Simulation summary

dissociation of adsorbed NCCN into adsorbed CCN and N on Ru(0001); r2SCAN+rVV10//rev-vdW-DF2 (remark: the same calculation in rev-vdW-DF2 missed its lab check); forward activation barrier from the adsorbed reactant: 0.52 eV